{"formula": "VMg3O4", "sg": "No. 221", "xc": "r2SCAN+U", "volume [Å³/atom]": 10}
{"formula": "tetragonal Ta5Si3", "case": "wavelength: 633, thickness: 10", "xc": "r²SCAN", "yellowness b*": 5, "chroma C*": 5, "share of sunlight that a flat surface absorbs [%]": 43, "transmittance of daylight through a film 10 nm thick [%]": 24, "width of the hyperbolic range of photon energy [eV]": 0.00, "contrast of the reflectance between polarisations at 633 nm [points]": 0}
{"formula": "SnBrF", "sg": "No. 19", "xc": "r²SCAN", "static permittivity": 19}
{"formula": "In4Se3", "sg": "No. 58", "case": "temperature: 300", "xc": "derived from AMSET without the carriers' screening of phonons (r2SCAN's bands fitted to HSE06's, with spin-orbit coupling), and from the phonons' Boltzmann equation (r2SCAN+rVV10)", "peak figure of merit with electrons at 600 K for the lattice scaled from 300 K": 0.58}
{"formula": "PtK2H4", "sg": "No. 123", "case": "carriers: electrons", "xc": "a thermal average over PBEsol's bands (fitted to HSE06's, with spin-orbit coupling)", "electrons' conductivity mass on HSE06's bands [mₑ]": 0.328}
{"formula": "TiGe2O6", "sg": "P42/mnm", "case": "temperature: 300", "xc": "HSE06", "lattice thermal conductivity in its best direction at 300 K by the Boltzmann equation in HSE06 [W/(m K)]": 21.52, "mean lattice thermal conductivity with one isotope of each element at 300 K by the Boltzmann equation in HSE06 [W/(m K)]": 18.35, "share of the heat-carrying phonons' scattering that is by four-phonon collisions at 300 K by the Boltzmann equation in HSE06 [%]": 4.1, "free path beyond which half of the heat is carried at 300 K by the Boltzmann equation in HSE06 [nm]": 48.7, "lattice thermal conductivity along a at 300 K by the Boltzmann equation in HSE06 [W/(m K)]": 16.20, "lattice thermal conductivity along b at 300 K by the Boltzmann equation in HSE06 [W/(m K)]": 16.20}
{"formula": "TaNb6Al", "sg": "R-3m", "case": "(32-51) surface", "xc": "r²SCAN", "surface energy [J/m2]": 2.5}
{"formula": "AlYF6", "sg": "No. 148", "xc": "a fit to the RPA's screening (on r2SCAN's bands)", "inverse range of the screening [Å⁻¹]": 1.43}
{"formula": "Mo2ZrScC4", "sg": "No. 164", "xc": "PBEsol", "bulk modulus [GPa]": 279}
{"formula": "Sc9CO8", "sg": "I4/mmm", "xc": "PBEsol", "bulk modulus [GPa]": 189}
{"formula": "MnDyO3", "sg": "No. 185", "xc": "PBEsol+DMFT at 600 K with no U on the anions", "remark": "4f levels left out", "photon energy at which an insulator's absorption reaches 5 per μm by DMFT [eV]": 2.7, "absorption coefficient at 633 nm by DMFT [per μm]": 2.8, "reflectance at 633 nm by DMFT [%]": 15, "gap of the paramagnet in DMFT's optics [eV]": 0.6, "solar absorptance of an insulator's 200 nm film by DMFT [%]": 49}
{"formula": "SnZr2GeTe2", "sg": "No. 129", "case": "(0 0 1)-oriented surface", "xc": "r²SCAN", "surface energy [J/m2]": 0.3}
{"formula": "GaSiTe", "sg": "R-3m", "xc": "HSE06 with spin-orbit coupling where it matters, over all directions", "mean electron mass [m_e]": 0.40}
{"formula": "Sc2AsTe", "sg": "R-3m", "case": "spin-orbit: if heavy", "xc": "the bands' velocities (r2SCAN, with PBEsol's spin-orbit correction)", "plasma energy in r2SCAN, with any correction for spin-orbit coupling [eV]": 3.26}
{"formula": "MnN", "sg": "No. 186", "case": "(10-13)-oriented surface", "xc": "r²SCAN", "surface energy [J/m2]": 1.6}
{"formula": "SnCdCu2Te3S", "sg": "No. 8", "xc": "HSE06", "calculated least direct gap [eV]": 0.73}
{"formula": "Pt2CuYO6", "sg": "No. 65", "xc": "r2SCAN+U", "calculated band gap [eV]": 0.0}
{"formula": "MnKAsO4", "sg": "No. 148", "xc": "a learned potential, harmonic, on a structure that the potential relaxed and DFT didn't", "lowest optical phonon at Γ (negative if imaginary) by a learned potential [cm⁻¹]": 94, "highest phonon at Γ without the LO shift by a learned potential [cm⁻¹]": 917, "lowest phonon among the waves that double the cell (negative if imaginary) by a learned potential [cm⁻¹]": 28, "most imaginary phonon (negative, or 0 if there is none) by a learned potential [cm⁻¹]": 0, "top of the phonon spectrum by a learned potential [cm⁻¹]": 921, "mean phonon frequency by a learned potential [cm⁻¹]": 352}
{"formula": "Bi2Ti2O7", "sg": "Fd-3m", "xc": "r2SCAN+rVV10", "bulk modulus [GPa]": 195}
{"formula": "BeOsSi", "sg": "No. 107", "xc": "r2SCAN+rVV10", "shear modulus [GPa]": 211, "Young's modulus [GPa]": 498}
{"formula": "V5Ta3O20", "sg": "No. 1", "xc": "r2SCAN+U", "bulk modulus [GPa]": 56}
{"formula": "Ca3Sc4O8", "sg": "R-3m", "case": "(02-21) surface", "xc": "r²SCAN", "surface energy [J/m2]": 1.2}
{"formula": "Ta4Cu2O11", "sg": "No. 15", "case": "(1 1 1)-oriented surface", "xc": "r2SCAN+U", "surface energy [J/m2]": 1.2}
{"formula": "PtNiMg2Ca8", "sg": "No. 44", "case": "wavelength: 633, thickness: 10", "xc": "r2SCAN, from the optical spectrum", "plasma energy of the free electrons [eV]": 2.39}
{"formula": "FeAlN2", "sg": "Pna21", "xc": "r²SCAN", "free path beyond which half of the heat is carried at 300 K by the Boltzmann equation in r2SCAN [nm]": 406.7, "share of the heat-carrying phonons' scattering that is by four-phonon collisions at 300 K by the Boltzmann equation in r2SCAN [%]": 3.1}
{"formula": "Nb3La2O9", "sg": "No. 74", "case": "wavelength: 633, thickness: 10", "xc": "PBEsol, from the optical spectrum", "plasma energy of the free electrons [eV]": 2.75}
{"formula": "forsterite (Mg2SiO4)", "sg": "Pnma", "xc": "r2SCAN, of the electrons alone, at long wavelengths", "birefringence": 0.032, "refractive index": 1.651, "experiment": "size of the birefringence = 0.035 (forsterite, at 589 nm), refractive index = 1.66 (forsterite, at 589 nm)"}
{"formula": "monoclinic CoGe", "xc": "PBEsol", "volume [Å³/atom]": 13}
{"formula": "AlMo3Ge5", "sg": "No. 5", "xc": "r²SCAN", "shear modulus [GPa]": 129, "Young's modulus [GPa]": 311}
{"formula": "SbOF", "sg": "No. 14", "xc": "r2SCAN+D4", "shear modulus [GPa]": 13, "Young's modulus [GPa]": 34}
{"formula": "W2RhIr", "sg": "Pmm2", "xc": "r²SCAN", "energy of formation [eV/atom]": -0.2}
{"formula": "NbSmO4", "sg": "No. 15", "xc": "r²SCAN", "bulk modulus [GPa]": 140}